Calculations on the reaction Ti* + 4 F* + 3 SiCl4(g) → Ti vacancy + TiFCl3(g) + 3 SiFCl3(g) at a top Ti atom (originally bonded to 4 O and 2 F) on fluorinated anatase TiO2(101), with 10.3 F per nm² (1.16 nm² cell) with RPBE//r²SCAN+rVV10 (remark: r2SCAN+rVV10 missed its lab check on which materials etch) yield an overall reaction energy per atom removed of 0.55 eV.
Calculations on wurtzite-structure GaN with 33.3% of its cation sites occupied by In ((0001) film, in-plane biaxial strain +3%, a single quasi-random Ga$_{32}$In$_{16}$N$_{48}$ configuration, best (lowest) unconstrained path found for reversing P in 48 f.u.) with GGA-PBEsol (remark: not checked against measurements) yield a switching barrier of 89.8 meV per formula unit.
Calculations on the reaction EtI → I* + C2H5* (EtI = iodoethane) on OH-terminated amorphous Al$_{2}$O$_{3}$ (7.2 OH nm⁻²) (10 Pa gas pressure, 1.11 nm² cell) with transition-state theory on rev-vdW-DF2//r²SCAN+rVV10 (remark: this method missed its lab check on sticking probabilities; one patch of a glass that a learned potential made; other bonds change too; the product can fall back, so it assumes a further step that takes 1 s; the slab has a lower form; with estimated vibrations) yield a log10 of the net rate per site in s⁻¹, ignoring competing reactions (150 °C) of -11.9, a log10 of the net rate per site in s⁻¹, ignoring competing reactions (250 °C) of -12.3, a log10 of the net rate per site in s⁻¹, ignoring competing reactions (350 °C) of -12.5 and a log10 of the net rate per site in s⁻¹, ignoring competing reactions (450 °C) of -12.7.
Calculations on interstitial molecular N$_{2}$ in amorphous indium zinc oxide (In:Zn = 5:1) (charge 0, as an N2 molecule, with N bonded to In at 2.53 Å, and N bonded to In at 2.57 Å) with r²SCAN (remark: a learned potential made the glass) yield a N-N bond length of 1.099 Å, a highest harmonic wavenumber of the defect's atoms, with the host held of 2317 cm-1 and a mean Bader charge of that N of -0.07 e.
With ωB97M-V//r²SCAN+rVV10, we obtain for the reaction N-H* + Hf(OtBu)4 → N-Hf(OtBu)3* + tBuOH (Hf(OtBu)4 = tetrakis(tert-butoxo)hafnium) on β-Si3N4(0001) with 6.0 OH and 6.0 NH per nm² (1.50 nm² cell) (remark: not checked against measurements; the slab has a lower form) a reaction energy (from the separated reactants to the separated products) of -0.47 eV.
Calculations on SiClCH2CHCH2* ⟶ SiCH2CHCH2* + Cl* at the Ni-terminated (100) facet of δ-phase Ni2Si (lattice constants b < a < c) with rev-vdW-DF2 (remark: not checked against measurements) yield a reaction energy (each species adsorbed separately) of -0.19 eV.
With DD-r²SCAN, we obtain for Cu on C's site in C (space group Fd-3m) (in its lowest form at each charge) a relaxation volume (charge -2, Fermi level at the valence band top) of 9.7 Å³, a relaxation volume (charge -2, Fermi level at the conduction band bottom) of 8.0 Å³, a slope of the formation energy with tensile biaxial strain in the (001) plane (charge -2, Fermi level at the valence band top) of -507 meV/%, a slope of the formation energy with tensile strain under uniaxial stress along [110] (charge -2, Fermi level at the valence band top, minimum over orientations) of -294 meV/% and a slope of the formation energy with tensile strain under uniaxial stress along [110] (charge -2, Fermi level at the valence band top, maximum over orientations) of -208 meV/%.
Calculations on the removal of one surface atom as AlO(g) on clean NiAl(110) surface after uptake of 1.1 O atoms/nm² (cell area 0.92 nm²) with rev-vdW-DF2//r²SCAN+rVV10 (remark: not checked against measurements; an upper bound) yield a removal energy (at the easiest site found, with any ligands taken from the surface) of 6.20 eV.
With r²SCAN+rVV10//rev-vdW-DF2, we obtain for the Rh(C$_{2}$H$_{5}$)F$_{5}$* + H* → RhF$_{5}$* + C$_{2}$H$_{6}$* step on the (111) surface of Rh (remark: this method puts whole depositions too far uphill; the energy of spin polarization is rev-vdW-DF2's; the slab's lower magnetic state isn't used) a reaction energy (each species adsorbed separately) of -0.65 eV.
Calculations on the gas-phase reaction HN(CH3)2 + Si(NH2)4 → NH3 + Si(NH2)3(N(CH3)2) (second reactant: a molecular model of an amino group; surface modeled: silicon nitride) with transition-state theory with Eckart tunneling on ωB97M-V//ωB97X-D3(BJ) (remark: not checked against measurements; part of the path wasn't followed, so the barrier may be higher) yield a log10 of the reaction probability per collision (100 °C, high-pressure limit) of -20.0, a log10 of the reaction probability per collision (200 °C, high-pressure limit) of -17.1, a log10 of the reaction probability per collision (300 °C, high-pressure limit) of -15.2 and a log10 of the reaction probability per collision (400 °C, high-pressure limit) of -13.8.
With RPBE//rev-vdW-DF2, we obtain for CH$_{2}$C(O)CHC(CH)O(a) → CH$_{2}$C(O)CHC(C)O(a) + H(a) on the Mo(321) facet (remark: not checked against measurements) a reaction energy (each species adsorbed separately) of -0.66 eV.
With transition-state theory on rev-vdW-DF2//r²SCAN+rVV10, we obtain for tris(dimethylamino)silane adsorbed on a full inhibitor layer of aniline (bound by aniline → C6H6N* + ½ H2; 1.9 per nm²), less one molecule per cell, on Ru (0001), bare (supercell area of 1.57 nm²) (remark: not checked against measurements; with estimated vibrations) a Arrhenius activation energy of molecular desorption (250 °C) of 1.05 eV, a log10 of the rate constant of molecular desorption in s⁻¹ (150 °C) of 8.5, a log10 of the rate constant of molecular desorption in s⁻¹ (250 °C) of 10.9 and a log10 of the rate constant of molecular desorption in s⁻¹ (350 °C) of 12.5.
With HSE06 on r²SCAN geometries, we obtain for an O atom (bonded to 3 In and 1 Ga; 3.33 Å from the defect) at an O vacancy (charge 0; the missing O was bonded to 1 In, 2 Ga and 1 Zn; nearest metals In at 1.6 Å, Zn at 2.0 Å, Ga at 2.3 Å, Ga at 2.5 Å and Ga at 2.8 Å) in amorphous InGaZnO4 (remark: such values missed their lab check; a learned potential made the glass) a quadrupole coupling C_Q of ¹⁷O of 1.73 MHz.
Calculations on the (H$_\text{i}$–P$_\text{Si}$) defect complex in 4H-SiC (k-type Si site, M = 0 μB (q = +2), M = 1 μB (q = +1), metastable structure at q = +1) with r²SCAN (remark: one charge is never the lowest (negative U); it has rearranged away from the named sites; the pair isn't bound at some charges; one vibration describes it poorly; such barriers missed their lab check, and real ones can be far lower) yield a classical capture barrier from the configuration-coordinate curves (hole capture at charge +1) of 1.34 eV.
Calculations on cleavage of the Si–O bond in Si(CH$_{3}$)(OH)$_{2}$-OSiH$_{3}$, a molecular model of low-k organosilicate glass, by the F⁻ ion in water (explicit solvation by 3 further H2O, 1 mol dm⁻³ etchant, by an associative mechanism) with LC-ωPBE-D3(BJ)/SMD//B3LYP-D4 (remark: this method missed its lab check; the change with temperature is unreliable) yield a log10 of the Eyring rate per bond in s⁻¹ (80 °C, 1 mol/L of etchant) of 0.0.
With GGA-PBEsol, we obtain for C49-TiSi$_{2}$ (remark: not checked against measurements) a product ρλ of resistivity and mean free path (constant mean free path, along a) of 17.2 ×10⁻¹⁶ Ω m², a product ρλ of resistivity and mean free path (constant mean free path, along b) of 40.0 ×10⁻¹⁶ Ω m², a product ρλ of resistivity and mean free path (constant mean free path, along c) of 17.1 ×10⁻¹⁶ Ω m² and a product ρλ of resistivity and mean free path (constant mean free path, averaged over directions) of 21.2 ×10⁻¹⁶ Ω m².
Calculations on β-Ga2O3 (C2/m) with Nb on 8.33% of the Ga sites (3.2×10²¹ cm⁻³) (periodic array of neutral dopants, site beside 6 O, at the undoped r2SCAN lattice, site symmetry m, no spin-orbit coupling) with LAK on r²SCAN geometries (remark: not checked against measurements; dopant states pin the Fermi level, so the carrier count is an estimate) yield a band velocity relative to the undoped band's (corrected for the array's band folding, conduction band, at the level that one electron per dopant would reach) of 0.93, a spectral weight kept by the unfolded band (conduction band, at the level that one electron per dopant would reach) of 87 %, a share of the band on Nb (conduction band, at the level that one electron per dopant would reach) of 5.3 % and a share of the band on the replaced atom before doping (conduction band, at the level that one electron per dopant would reach) of 4.0 %.
Calculations on polar o-Hf$_{0.5}$Zr$_{0.5}$O$_{2}$ with 6.25% of the cations replaced by Cd and 3.12% of the O sites left vacant as compensation (stress-free, one Hf$_{15}$Zr$_{15}$Cd$_{2}$O$_{62}$ SQS, homogeneous ferroelectric reversal along the tetragonal-mediated path) with LDA (remark: not checked against measurements) yield a switching barrier of 40.9 meV per formula unit, an energy of the reversed state relative to the start, with the dopants left in place of 27.9 meV per formula unit and a spontaneous polarization (half the charge switched along c) of 47.8 μC/cm².
With optB88-vdW//r²SCAN+rVV10, we obtain for the reaction [C3H7O]* + Ru(EtCp)2 → EtCp* + [C3H7O]Ru(EtCp) (Ru(EtCp)2 = bis(ethylcyclopentadienyl)ruthenium) at a full inhibitor layer of isopropanol (bound by iPrOH → C3H7O* + ½ H2; 5.0 per nm²) on bare TiN(100) surface (supercell area of 1.78 nm²) (remark: not checked against measurements; from a constrained structure, not a true saddle) a transition-state energy (relative to the separated reactants) of 8.15 eV.
With DD-RSH-CAM, we obtain for the Cl$_\text{O}$ defect in B-Nb$_{2}$O$_{5}$ (space group C2/c) (8f position, CN = 2 (Nb), average neighbour distance 1.94 Å) a distance from the Cl atom to its nearest neighbour, Nb (charge +1) of 2.37 Å, a displacement of the Cl atom from the lattice site (charge +1) of 0.57 Å, a distance from the Cl atom to its nearest neighbour, Nb (charge 0) of 2.35 Å, a displacement of the Cl atom from the lattice site (charge 0) of 0.65 Å, a distance from the Cl atom to its nearest neighbour, Nb (charge -1) of 2.36 Å and a displacement of the Cl atom from the lattice site (charge -1) of 0.65 Å.
With r²SCAN, we obtain for a Ga atom (with a share of the trapped electrons; neighbours O at 1.84, 1.85 and 1.94 Å; nearest metal In at 2.81 Å; 2.66 Å from the defect) at interstitial H (charge -1; as a hydroxyl; nearest metals In at 2.6 Å, Ga at 2.7 Å, In at 2.7 Å, In at 2.7 Å and In at 2.8 Å) in a-InGaZnO (In:Ga:Zn = 10:1:1) (remark: a learned potential made the glass; it may ionize in a larger cell; metals trap two of the electrons, and in HSE06 such forms are almost never as stable as charge +1) a gain of s electrons in the atom's sphere (relative to the same atom without the defect) of 0.13.
With r²SCAN+rVV10, we obtain for the reaction O-H* + HfCp(NMe2)3 → O-Hf(C5H5)(NMe2)2* + HNMe2 (HfCp(NMe2)3 = (cyclopentadienyl)tris(dimethylamido)hafnium) at a full inhibitor layer of benzotriazole (bound by benzotriazole + OH* → C6H4N3* + H2O; 2.1 per nm²), less one molecule per cell, on OH-terminated amorphous SiO$_{2}$ (4.1 OH nm⁻²) (supercell area of 1.45 nm²) (remark: not checked against measurements; one patch of a glass that a learned potential made; the reference layer relaxed to a lower form; the slab has a lower form) a reaction energy (from the separated reactants to the adsorbed products) of -1.65 eV and a reaction energy (from the separated reactants to the separated products) of -1.38 eV.
With rev-vdW-DF2, we obtain for SiI$_{3}$CH$_{2}$CHCH$_{2}$* → CH$_{2}$CHCH$_{2}$* + SiI$_{3}$* on Ni/Si-terminated NiSi(111) (remark: not checked against measurements) a reaction energy (each species adsorbed separately) of -1.45 eV.
With HSE06 on r²SCAN+rVV10 geometries, we obtain for 2H-WS$_{2}$ (P63/mmc) substitutionally doped with phosphorus to 7.7×10²⁰ cm⁻³ (2.08% of the sulfur sites) (bulk layered material, ordered neutral dopants, lattice constants fixed at pristine r2SCAN+rVV10 values, SOC neglected) (remark: this method missed its lab check) an optical effective mass (undoped host with as many holes in rigid bands) of 0.740 m_e and a unscreened plasma energy (undoped host with as many holes in rigid bands) of 1.19 eV.